Simulation summary

- barium metatantalate (P-31m, trigonal): r2SCAN Pugh's ratio B/G 2.47, longitudinal sound velocity 4.61 km s⁻¹, transverse acoustic velocity 2.37 km s⁻¹, average acoustic velocity 2.65 km s⁻¹, Θ_D 315 K, theoretical minimum κ_L 0.83 W/mK
- C16H16Ag2F6N2O6S4 (P-1, triclinic): r²SCAN+rVV10 Pugh's ratio B/G 3.03, longitudinal sound velocity 3.12 km s⁻¹, transverse acoustic velocity 1.49 km s⁻¹, average acoustic velocity 1.68 km s⁻¹, Θ_D 225 K, theoretical minimum κ_L 0.69 W/mK
- Ba7Al4Sb9 (Pmmn, orthorhombic): r²SCAN+rVV10 (remark: metallic, and in good metals electrons carry most of the heat) Pugh's ratio B/G 2.03, longitudinal sound velocity 3.39 km s⁻¹, transverse acoustic velocity 1.85 km s⁻¹, average acoustic velocity 2.06 km s⁻¹, Θ_D 187 K, theoretical minimum κ_L 0.37 W/mK
- FeSc2VO6 (P1): r²SCAN+U Pugh's ratio B/G 2.49, longitudinal sound velocity 7.79 km s⁻¹, transverse acoustic velocity 3.99 km s⁻¹, average acoustic velocity 4.47 km s⁻¹, Θ_D 598 K, theoretical minimum κ_L 1.8 W/mK
- C14H8N2O6U (P-1, triclinic): r²SCAN+rVV10 Pugh's ratio B/G 2.03, longitudinal sound velocity 4.02 km s⁻¹, transverse acoustic velocity 2.19 km s⁻¹, average acoustic velocity 2.44 km s⁻¹, Θ_D 329 K, theoretical minimum κ_L 0.96 W/mK
- ZrTi2Pd9 (P4/mmm, tetragonal): r2SCAN (remark: metallic, and in good metals electrons carry most of the heat) Pugh's ratio B/G 2.17, longitudinal sound velocity 5.48 km s⁻¹, transverse acoustic velocity 2.93 km s⁻¹, average acoustic velocity 3.27 km s⁻¹, Θ_D 393 K, theoretical minimum κ_L 1.0 W/mK
- Y3P2Te (P63/mmc): r²SCAN+rVV10 (remark: metallic, and in good metals electrons carry most of the heat) Pugh's ratio B/G 1.48, longitudinal sound velocity 5.59 km s⁻¹, transverse acoustic velocity 3.33 km s⁻¹, average acoustic velocity 3.69 km s⁻¹, Θ_D 377 K, theoretical minimum κ_L 0.80 W/mK
- ScZrCoRh (F-43m, cubic): r2SCAN (remark: metallic, and in good metals electrons carry most of the heat) Pugh's ratio B/G 2.12, longitudinal sound velocity 5.58 km s⁻¹, transverse acoustic velocity 3.01 km s⁻¹, average acoustic velocity 3.35 km s⁻¹, Θ_D 390 K, theoretical minimum κ_L 0.99 W/mK
- YTiNbO6 (P21/c, monoclinic): r2SCAN Pugh's ratio B/G 2.09, longitudinal sound velocity 7.27 km s⁻¹, transverse acoustic velocity 3.93 km s⁻¹, average acoustic velocity 4.39 km s⁻¹, Θ_D 575 K, theoretical minimum κ_L 1.6 W/mK
- SnSb7 (Pm, monoclinic): r²SCAN+rVV10 (remark: metallic, and in good metals electrons carry most of the heat) Pugh's ratio B/G 1.70, longitudinal sound velocity 3.21 km s⁻¹, transverse acoustic velocity 1.84 km s⁻¹, average acoustic velocity 2.05 km s⁻¹, Θ_D 195 K, theoretical minimum κ_L 0.39 W/mK
- TiAuZn6 (P4/mmm, tetragonal): r2SCAN (remark: metallic, and in good metals electrons carry most of the heat) Pugh's ratio B/G 2.42, longitudinal sound velocity 4.44 km s⁻¹, transverse acoustic velocity 2.29 km s⁻¹, average acoustic velocity 2.57 km s⁻¹, Θ_D 312 K, theoretical minimum κ_L 0.84 W/mK
- gallium fluoride (Fd-3m, cubic): r2SCAN Pugh's ratio B/G 1.54, longitudinal sound velocity 6.29 km s⁻¹, transverse acoustic velocity 3.71 km s⁻¹, average acoustic velocity 4.11 km s⁻¹, Θ_D 487 K, theoretical minimum κ_L 1.2 W/mK
- MgCo4Ga3 (R-3m): r2SCAN (remark: metallic, and in good metals electrons carry most of the heat) Pugh's ratio B/G 1.43, longitudinal sound velocity 5.65 km s⁻¹, transverse acoustic velocity 3.40 km s⁻¹, average acoustic velocity 3.76 km s⁻¹, Θ_D 488 K, theoretical minimum κ_L 1.3 W/mK
- MoNi9Zn2 (P4/mmm): r2SCAN (remark: metallic, and in good metals electrons carry most of the heat) Pugh's ratio B/G 2.13, longitudinal sound velocity 6.06 km s⁻¹, transverse acoustic velocity 3.26 km s⁻¹, average acoustic velocity 3.64 km s⁻¹, Θ_D 484 K, theoretical minimum κ_L 1.4 W/mK
- YV2Co2 (I4/mmm): r2SCAN (remark: metallic, and in good metals electrons carry most of the heat) Pugh's ratio B/G 2.53, longitudinal sound velocity 5.82 km s⁻¹, transverse acoustic velocity 2.96 km s⁻¹, average acoustic velocity 3.31 km s⁻¹, Θ_D 397 K, theoretical minimum κ_L 1.1 W/mK
- Ba4Ag3Te (Pm): r2SCAN (remark: metallic, and in good metals electrons carry most of the heat) Pugh's ratio B/G 2.31, longitudinal sound velocity 2.60 km s⁻¹, transverse acoustic velocity 1.36 km s⁻¹, average acoustic velocity 1.52 km s⁻¹, Θ_D 135 K, theoretical minimum κ_L 0.26 W/mK
- YSbSe3 (P21/m, monoclinic): r²SCAN+rVV10 Pugh's ratio B/G 2.01, longitudinal sound velocity 3.17 km s⁻¹, transverse acoustic velocity 1.74 km s⁻¹, average acoustic velocity 1.94 km s⁻¹, Θ_D 189 K, theoretical minimum κ_L 0.40 W/mK
- Sc4NiAl3 (P4/mmm, tetragonal): r2SCAN (remark: metallic, and in good metals electrons carry most of the heat) Pugh's ratio B/G 2.06, longitudinal sound velocity 6.34 km s⁻¹, transverse acoustic velocity 3.44 km s⁻¹, average acoustic velocity 3.84 km s⁻¹, Θ_D 434 K, theoretical minimum κ_L 1.1 W/mK
- Sr2Pd4AsP3 (P-4m2): r2SCAN (remark: metallic, and in good metals electrons carry most of the heat) Pugh's ratio B/G 2.89, longitudinal sound velocity 4.75 km s⁻¹, transverse acoustic velocity 2.31 km s⁻¹, average acoustic velocity 2.60 km s⁻¹, Θ_D 292 K, theoretical minimum κ_L 0.74 W/mK
- Zr3Co2CuAl3 (P-62m): r2SCAN (remark: metallic, and in good metals electrons carry most of the heat) Pugh's ratio B/G 1.58, longitudinal sound velocity 6.40 km s⁻¹, transverse acoustic velocity 3.75 km s⁻¹, average acoustic velocity 4.16 km s⁻¹, Θ_D 491 K, theoretical minimum κ_L 1.2 W/mK
- Ag3CrS4 (I-42m, tetragonal): r2SCAN (remark: metallic, and in good metals electrons carry most of the heat) Pugh's ratio B/G 6.29, longitudinal sound velocity 3.97 km s⁻¹, transverse acoustic velocity 1.44 km s⁻¹, average acoustic velocity 1.63 km s⁻¹, Θ_D 174 K, theoretical minimum κ_L 0.49 W/mK
- Hf2ZrInN (P4/mmm, tetragonal): r2SCAN (remark: metallic, and in good metals electrons carry most of the heat) Pugh's ratio B/G 2.52, longitudinal sound velocity 4.65 km s⁻¹, transverse acoustic velocity 2.37 km s⁻¹, average acoustic velocity 2.66 km s⁻¹, Θ_D 302 K, theoretical minimum κ_L 0.76 W/mK
- Y3Pd2Ge4 (C2/m, monoclinic): r2SCAN (remark: metallic, and in good metals electrons carry most of the heat) Pugh's ratio B/G 1.99, longitudinal sound velocity 4.92 km s⁻¹, transverse acoustic velocity 2.70 km s⁻¹, average acoustic velocity 3.01 km s⁻¹, Θ_D 329 K, theoretical minimum κ_L 0.78 W/mK
- La2Ag3GaAl4 (P-4m2, tetragonal): r2SCAN (remark: metallic, and in good metals electrons carry most of the heat) Pugh's ratio B/G 2.01, longitudinal sound velocity 4.72 km s⁻¹, transverse acoustic velocity 2.58 km s⁻¹, average acoustic velocity 2.88 km s⁻¹, Θ_D 310 K, theoretical minimum κ_L 0.72 W/mK
- Sr2Sn (Pnma): r2SCAN Pugh's ratio B/G 1.67, longitudinal sound velocity 3.37 km s⁻¹, transverse acoustic velocity 1.95 km s⁻¹, average acoustic velocity 2.16 km s⁻¹, Θ_D 191 K, theoretical minimum κ_L 0.36 W/mK
- Ta5W4Mn (P4/mmm, tetragonal): r2SCAN (remark: metallic, and in good metals electrons carry most of the heat) Pugh's ratio B/G 2.87, longitudinal sound velocity 4.67 km s⁻¹, transverse acoustic velocity 2.28 km s⁻¹, average acoustic velocity 2.56 km s⁻¹, Θ_D 300 K, theoretical minimum κ_L 0.80 W/mK
- SrZrSe3 (Pnma): r²SCAN+rVV10 Pugh's ratio B/G 1.78, longitudinal sound velocity 4.14 km s⁻¹, transverse acoustic velocity 2.35 km s⁻¹, average acoustic velocity 2.61 km s⁻¹, Θ_D 263 K, theoretical minimum κ_L 0.56 W/mK
- IrPt2Ge4 (C2/m, monoclinic): r2SCAN (remark: metallic, and in good metals electrons carry most of the heat) Pugh's ratio B/G 2.06, longitudinal sound velocity 4.48 km s⁻¹, transverse acoustic velocity 2.43 km s⁻¹, average acoustic velocity 2.72 km s⁻¹, Θ_D 315 K, theoretical minimum κ_L 0.79 W/mK
- CaLa2FeO6 (P-1, triclinic): r²SCAN+U Pugh's ratio B/G 2.77, longitudinal sound velocity 5.85 km s⁻¹, transverse acoustic velocity 2.89 km s⁻¹, average acoustic velocity 3.24 km s⁻¹, Θ_D 412 K, theoretical minimum κ_L 1.2 W/mK
- SrCa2F (Fd-3m, cubic): r²SCAN+rVV10 (remark: metallic, and in good metals electrons carry most of the heat) Pugh's ratio B/G 1.73, longitudinal sound velocity 4.64 km s⁻¹, transverse acoustic velocity 2.65 km s⁻¹, average acoustic velocity 2.95 km s⁻¹, Θ_D 265 K, theoretical minimum κ_L 0.50 W/mK
- InGa3As4 (P-43m): r²SCAN+rVV10 Pugh's ratio B/G 1.71, longitudinal sound velocity 4.80 km s⁻¹, transverse acoustic velocity 2.75 km s⁻¹, average acoustic velocity 3.05 km s⁻¹, Θ_D 316 K, theoretical minimum κ_L 0.69 W/mK
- MoNiPt6 (P4/mmm, tetragonal): r2SCAN (remark: metallic, and in good metals electrons carry most of the heat) Pugh's ratio B/G 2.59, longitudinal sound velocity 4.57 km s⁻¹, transverse acoustic velocity 2.31 km s⁻¹, average acoustic velocity 2.59 km s⁻¹, Θ_D 314 K, theoretical minimum κ_L 0.85 W/mK